Simulation summary

Compound, Space group, Case, Functional, Electron affinity [eV]
HgMgS2(010) surface, #8, 6.2 Å film, PBEsol, 4.06